Compound, Symmetry, System, Functional, Remark, Result
EuIn₄, "C2/m, monoclinic", -, r2SCAN meta-GGA, -, DOS within ~0.2 eV of E_F 0.331 states/eV per atom; spin polarisation near the Fermi level 26.26 %; maximum atom-resolved spin moment 6.979 Bohr magnetons
PuAl₃, "Pm3̄m, cubic", "neutral Pu-on-Al antisite defect (Pu_Al), 32-site supercell", HSE12, not the ground state, DOS within ~0.4 eV of E_F 0.343 states/eV per atom; spin polarisation near the Fermi level -0.14 %; net spin magnetic moment per cell 45.47 Bohr magnetons; maximum atom-resolved spin moment 4.911 Bohr magnetons
LaCuCoP2, I-4m2, "(100) surface, 5.9 Å film", HSE06 hybrid DFT, -, DOS within ~0.2 eV of E_F 0.265 states/eV per atom; spin polarisation near the Fermi level 10.43 %; maximum atom-resolved spin moment 1.741 Bohr magnetons
CuIn₅S₄Se₄, "P4̄2m, tetragonal", "Sb-on-Se substitution (Sb_Se), 1 in every 8 substituted", GAM, doubtful: it includes the strain energy of another functional's geometry, substitution energy 1.64 eV
LaAuZnAs₂, "P3m1, trigonal", "In-on-Zn substitution (In_Zn), 1 in every 9 substituted", r2SCAN meta-GGA, -, cell length a 4.370 angstrom; cell parameter along the c axis 6.980 angstrom; average distance from the dopant site to its 4 nearest neighbors 2.732 angstrom; relative variation of the volume per atom 1.170 %
Mn3Pt12Sn, P4/mmm, "neutral Pt vacancy (site 1 of 5), 32-atom cell", DFT (PBEsol), -, average outward displacement of the defect's nearest neighbors -0.039 angstrom; displacement d_max of the most displaced host atom 0.063 angstrom
Ba2SiSe4, Ama2, "neutral Si vacancy, 28-atom cell", HSE06 hybrid DFT, -, calculated largest eigenvalue gap in the neighborhood of the Fermi level 2.288 eV; calculated E_LUMO − E_HOMO 2.288 eV
zircon-type YbVO₄ (100) surface, -, 10.5 Å thick film, DFT (PBEsol), 4f moments left out, magnetic moment 0.00 Bohr magnetons per atom
LaPdGa₂Si, "Imm2, orthorhombic", -, PET-MAD-S 1.6 (machine-learned potential), -, ΔH_f -0.77 eV/atom
Mo₃Si₄, "I4/mmm, tetragonal", "neutral Mo vacancy (V_Mo) (14-fold site), Si-rich environment, 35 atoms per supercell", PET-OMAD-S (machine-learned potential), -, defect formation enthalpy ΔH_f 2.08 eV
ordered Ag₂Te₀.₅Se₂.₅ (110) surface, "I4/m, tetragonal", 6.2 Å thick film, DFT (PBEsol), -, E_vac − E_F 5.18 eV
Rb₂HfCl₆ (0001) surface, "R3̄, rhombohedral", 11.6 Å thick film, WC, -, IP 6.90 eV